* Br/InP(110) with 4.1 Br atoms nm⁻² adsorbed on the originally clean surface, reaction Br(g) → Br(surface), 1.47 nm^2 surface supercell: r²SCAN+rVV10 (remark: this method missed its lab check on metals; a rebuilt layer, which a real surface needn't reach) mean differential reaction energy over the range from zero to this coverage -2.98 eV
* unsupported 6-cation-layer Hf<sub>0.5</sub>Zr<sub>0.5</sub>O<sub>2</sub> (101) slab cleaved from the tetragonal P42/nmc phase, indexed on a 3.6 × 3.6 × 5.2 Å cell, Hf and Zr in alternate planes, bare, 1 Mg for Hf and 1 O vacancy per 45 Å² cell, dopants in the second cation layer: r²SCAN+rVV10 (remark: not checked against measurements; the doped film is only metastable) mean change on doping in the bond vectors of cation layer 1, counted from the face near the dopants 0.51 Å, mean change on doping in the bond vectors of cation layer 2, counted from the face near the dopants 0.32 Å, mean change on doping in the bond vectors of cation layer 3, counted from the face near the dopants 0.10 Å, mean change on doping in the bond vectors of cation layer 4, counted from the face near the dopants 0.02 Å, mean change on doping in the bond vectors of cation layer 5, counted from the face near the dopants 0.01 Å, mean change on doping in the bond vectors of cation layer 6, counted from the face near the dopants 0.01 Å
* the reaction BF3* → BF2* + F* on Ir(100): RPBE//rev-vdW-DF2 (remark: not checked against measurements) ΔE<sub>r</sub> (each adsorbed species calculated separately) 0.78 eV
* corundum (alumina), point defect W<sub>Al</sub>, spin state with total moment 0 μB for defect charge +3 and 1 μB for defect charge +2: r2SCAN (remark: a lower state was found; such energies were too low in their lab check) vertical PL energy, conduction band electron captured by the defect at q = +3 4.30 eV, vertical photoionisation energy for electron release from charge state +2 6.61 eV, vertical luminescence energy for valence-band hole capture, initial defect charge +2 0.54 eV, E<sub>opt</sub> (vertical), hole photoionization to the valence band from charge +3 2.85 eV
* (101)-oriented alpha-cristobalite SiO<sub>2</sub> with 4.9 Q3 Si-OH surface sites per nm², band of the O-H stretch of weakly hydrogen-bonded OH bonded to Si (the higher in wavenumber of 2 such; 2 modes per cell) at the reacting site before the step O-H* + Hf(MeCp)2Me(OMe) → O-Hf(MeCp)Me(OMe)* + MeCpH, supercell cross-section 1.6 nm²: rev-vdW-DF2 mean bond length ⟨r⟩ of the stretching bonds 0.976 Å
* w-aluminum nitride, (O<sub>N</sub>–O<sub>N</sub>) defect complex, charge -1, spin 1/2, about C1 symmetry, nucleus: O with 3 Al at 1.79 to 1.85 Å, part of the defect, 3.8 Å from the atom with the most spin: HSE06 (remark: this charge is never the stable one; rough, as it's sensitive to the k-mesh) isotropic hyperfine parameter a for ¹⁷O -6.12 MHz, ¹⁷O anisotropic HFCC A<sub>aniso</sub> (A∥ = A<sub>iso</sub> + 2A_aniso) -0.13 MHz
* 4H-silicon carbide, (Cl<sub>C</sub>–B<sub>Si</sub>) defect complex, most stable configuration of each charge state: HSE06 (remark: not checked against measurements) lowest principal elastic dipole moment at charge 0 (positive sign: defect expands the lattice) 2.4 eV, middle principal value of the elastic dipole tensor P<sub>ij</sub> at q = 0 (positive = expands the crystal) 7.3 eV, largest eigenvalue of the defect force-dipole tensor at charge 0 (positive when the defect expands the lattice) 13.0 eV
* bare Rh(111), ordered monolayer of the phosphonic acid C10H6F17O3P (R-PO(OH)2 → RPO3H* + ½ H2, R = 1H,1H,2H,2H-perfluorodecyl), 2.68 molecules per nm², 1 per cell: optB88-vdW on rev-vdW-DF2 geometries (remark: this kind of calculation missed its lab check; such changes were mostly too negative; noisy by about 0.05 eV) WF shift vs. uncoated substrate -0.05 eV
* a-Ga-Zn-O (cation ratio Ga:Zn = 1:2), Ga atom (bonded to 4 O at 1.83 to 1.92 Å), non-defective cell, melt-quench realization 3: r²SCAN with semicore states (remark: such values missed their lab check; a learned potential made the glass) ⁷¹Ga C_Q 12.5 MHz
* Al3Hf [I4/mmm], free-standing 0.47 nm diameter [100] nanowire, D022 structure, 4 atoms per repeat, as Al3Hf: r2SCAN (remark: magnetic here, unlike the bulk, perhaps spuriously; functionals differ widely on its moments; another spin state competes) g(E<sub>F</sub>), electronic density of states per atom at the Fermi level 0.438 states/(eV atom)
* reaction Ti(N(CH3)2)2Cl2* → Ti(N(CH3)2)2Cl* + Cl* on Si/Ti-terminated C54-TiSi2(131) (axes a < b < c): RPBE//rev-vdW-DF2 (remark: the saddle has no imaginary mode on a rigid slab; it probably has a faster way to split) barrier height from the adsorbed reactant to the transition state 0.33 eV, transition-state energy relative to the gas-phase reactant -0.58 eV
* beta-silicon nitride [P6<sub>3</sub>/m], point defect Ga<sub>Si</sub>, neutral spin-1/2 defects at 1×10²⁰ cm⁻³, direction-averaged: r²SCAN + T-matrix and Boltzmann transport (remark: this method missed its lab check; leaves out scattering by the defect's spin or reorientation; may not be converged in the phonon mesh; this method makes the pure crystal's conductivity far too high; sensitive to a small gap between the defect's levels) increase in inverse thermal conductivity at 300 K 7.5 m K/kW
* the gas-phase ligand exchange Rh(CH2CHCH2)(CO)2 + SiCl(CH3)3 → RhCl(CO)2 + Si(CH2CHCH2)(CH3)3: ωB97M-V//ωB97X-D3(BJ) (remark: not checked against measurements) Δ<sub>r</sub>H(298 K) 137.0 kJ mol⁻¹, ΔG of reaction at 100 °C and 1 bar 125.1 kJ mol⁻¹, ΔG of reaction at 200 °C and 1 bar 122.4 kJ mol⁻¹, ΔG of reaction at 300 °C and 1 bar 119.8 kJ mol⁻¹, ΔG of reaction at 400 °C and 1 bar 117.3 kJ mol⁻¹
* the reaction Mo((CH3)3CN)2(N(CH3)2)2* → Mo((CH3)3CN)2(CH3NCH2)(N(CH3)2)* + H* on Mo(321) precovered with 16.2 B per nm², 1.67 nm² cell: harmonic transition-state theory on optB88-vdW//rev-vdW-DF2 (remark: the same calculation in rev-vdW-DF2 missed its lab check on clean surfaces' barriers; an adsorbed state may be short-lived; the barrier may be far too high, as the path may not begin at the reactant's lowest pose; only an estimate, as no saddle converged; may be too fast, as any rise to the separated fragments isn't counted) log₁₀ of the forward rate constant k<sub>f</sub> (s⁻¹) at 200 °C -1.9, log₁₀ of the forward rate constant k<sub>f</sub> (s⁻¹) at 300 °C 0.8, log₁₀ of the forward rate constant k<sub>f</sub> (s⁻¹) at 400 °C 2.7
* h-boron nitride, point defect N<sub>B</sub>, at the measured lattice, charge +1, spin 1/2, about D3h symmetry, nucleus: B with 3 N at 1.44 to 1.46 Å, 5.0 Å from the atom with the most spin, mean of 6 alike: HSE06 (remark: in a test radical the isotropic part was over 25% off the all-electron value) smallest-magnitude principal value of the ¹¹B hyperfine tensor -0.05 MHz, intermediate-magnitude principal value of the ¹¹B hyperfine tensor -0.55 MHz, boron-11 HFC principal value (largest in magnitude) -0.64 MHz, core spin-polarisation contribution to the ¹¹B Fermi contact term 0.04 MHz
* amorphous SiO<sub>2</sub> with an amorphous HfO<sub>2</sub> overlayer, Hf atom (bonded to 1 H at 2.03 Å and 6 O at 2.05 to 2.19 Å; bonded to the added H; 3.5 Å into the amorphous HfO2 from the interface) at interstitial H (charge -1; 5.2 Å into the amorphous HfO2 from the interface) in a stack: HSE06 (remark: one small model of the interface; includes a wider rearrangement of the stack) ground-state Hf partial charge from intrinsic atomic orbitals 1.47 e